Computed values

- AlH2Cp adsorbed on Al-terminated Ni2Al3(10-11): RPBE//rev-vdW-DF2 (remark: the same calculation in rev-vdW-DF2 missed its lab check on binding energies; an adsorbate's ring lies on the surface, and has nearly left its metal) ΔG_ads (harmonic approximation, 200 °C, 10 Pa) 0.43 eV, ΔG_ads (harmonic approximation, 300 °C, 10 Pa) 0.75 eV, ΔG_ads (harmonic approximation, 400 °C, 10 Pa) 1.07 eV
- C2H2 adsorbate on NiAl(100), Al-terminated: RPBE//rev-vdW-DF2 (remark: the same calculation in rev-vdW-DF2 missed its lab check on binding energies) ΔG_ads (harmonic approximation, 200 °C, 10 Pa) -1.30 eV, ΔG_ads (harmonic approximation, 300 °C, 10 Pa) -1.04 eV, ΔG_ads (harmonic approximation, 400 °C, 10 Pa) -0.78 eV
- AlH3(N(CH3)3) adsorbed on Al-terminated D023-ZrAl3(110): r2SCAN+rVV10//rev-vdW-DF2 (remark: the same calculation in rev-vdW-DF2 missed its lab check on binding energies; some starts fell apart, so it may be short-lived) ΔG_ads (harmonic approximation, 200 °C, 10 Pa) -0.61 eV, ΔG_ads (harmonic approximation, 300 °C, 10 Pa) -0.33 eV, ΔG_ads (harmonic approximation, 400 °C, 10 Pa) -0.06 eV
- Al(CH3)I2 adsorbed on η2-CuAl(001) terminated by Al and Cu (axes b < c < a): rev-vdW-DF2 (remark: this method missed its lab check on binding energies) ΔG_ads (harmonic approximation, 200 °C, 10 Pa) -0.91 eV, ΔG_ads (harmonic approximation, 300 °C, 10 Pa) -0.63 eV, ΔG_ads (harmonic approximation, 400 °C, 10 Pa) -0.36 eV
- atomic F adsorbed on Rh(100): rev-vdW-DF2 (remark: this method missed its lab check on binding energies) ΔG_ads (harmonic approximation, 200 °C, 10 Pa) -3.03 eV, ΔG_ads (harmonic approximation, 300 °C, 10 Pa) -2.82 eV, ΔG_ads (harmonic approximation, 400 °C, 10 Pa) -2.62 eV
- CH3CH(CH3)NCHCH3 adsorbed on the (010) surface of NiSi with mixed Ni/Si termination (lattice parameters b < a < c): RPBE//rev-vdW-DF2 (remark: the same calculation in rev-vdW-DF2 missed its lab check on binding energies) ΔG_ads (harmonic approximation, 200 °C, 10 Pa) 0.69 eV, ΔG_ads (harmonic approximation, 300 °C, 10 Pa) 0.99 eV, ΔG_ads (harmonic approximation, 400 °C, 10 Pa) 1.29 eV
- CH3F adsorbed on Si-terminated HfSi(210) (axes b < c < a): optB88-vdW//rev-vdW-DF2 (remark: the same calculation in rev-vdW-DF2 missed its lab check on binding energies) ΔG_ads (harmonic approximation, 200 °C, 10 Pa) 0.42 eV, ΔG_ads (harmonic approximation, 300 °C, 10 Pa) 0.63 eV, ΔG_ads (harmonic approximation, 400 °C, 10 Pa) 0.84 eV